Calculated properties

When the aqueous conversion of [Ce(NO2)(H2O)7]²⁺ (distorted capped square antiprismatic, doublet, ligand bound by 2 O) to [Ce(NO2)(H2O)8]²⁺ (capped square antiprismatic, doublet, ligand bound by 1 O) (balanced by liquid water; ligand, in any protonation state: nitrite) is calculated with LC-ωPBE-D3(BJ)/SMD//B3LYP-D4 with no outer waters (remark: not checked against measurements), the standard Gibbs energy change at 25 °C is 20.6 kJ/mol. We ran r2SCAN-D4/SMD//B3LYP-D4 with no outer waters on the aqueous conversion of [Cr(CH3N5)(OH)2(H2O)3]⁺ (octahedral, quartet, ligand bound by 1 ring N, protonated at ring N) to [Cr(CH2N5)(OH)(H2O)4]⁺ (octahedral, quartet, ligand bound by 1 ring N) (balanced by liquid water; ligand, in any protonation state: 5-aminotetrazolate) (remark: not checked against measurements) and found that its standard Gibbs energy change at 25 °C is 17.6 kJ/mol. When the aqueous conversion of [TiO(C4H6O5)(H2O)4]²⁺ (distorted octahedral, singlet, ligand bound by 1 carboxyl O, protonated at alcohol O and carboxyl O ×2) to [Ti(C4H5O5)(OH)(H2O)4]²⁺ (octahedral, singlet, ligand bound by 1 alcohol O, protonated at carboxyl O ×2) (balanced by liquid water; ligand, in any protonation state: L-malate) is calculated with LC-ωPBE-D3(BJ)/SMD//B3LYP-D4 with no outer waters (remark: not checked against measurements), the standard Gibbs energy change at 25 °C is -8.5 kJ/mol. We ran LC-ωPBE-D3(BJ)/SMD//B3LYP-D4 with no outer waters on the aqueous conversion of [Bi(C4H3O6)(H2O)3] (roughly octahedral, singlet, ligand bound by 1 alcohol O and 2 carboxyl O, protonated at alcohol O) to [Bi(C4H3O6)(H2O)2] (square pyramidal, singlet, ligand bound by 1 alcohol O and 2 carboxyl O, protonated at alcohol O) (balanced by liquid water; ligand, in any protonation state: L-tartrate) (remark: not checked against measurements) and found that its standard Gibbs energy change at 25 °C is -7.3 kJ/mol. We ran ωB97M-V/SMD//B3LYP-D4 with no outer waters on the aqueous conversion of [Ce(C5H8NO2)(H2O)7]²⁺ (tricapped trigonal prismatic, doublet, ligand bound by 1 amine N and 1 carboxyl O) to [Ce(C5H8NO2)(H2O)8]²⁺ (capped square antiprismatic, doublet, ligand bound by 1 carboxyl O) (balanced by liquid water; ligand, in any protonation state: L-prolinate) (remark: not checked against measurements) and found that its standard Gibbs energy change at 25 °C is 9.7 kJ/mol. When the aqueous conversion of [Fe(C7H6N2)(H2O)5]³⁺ (octahedral, sextet, ligand bound by 1 ring N, protonated at ring N) to [Fe(C7H6N2)(H2O)6]³⁺ (pentagonal bipyramidal, sextet, ligand bound by 1 ring N, protonated at ring N) (balanced by liquid water; ligand, in any protonation state: benzimidazole) is calculated with ωB97M-V/SMD//B3LYP-D4 with no outer waters (remark: not checked against measurements), the standard Gibbs energy change at 25 °C is 46.4 kJ/mol.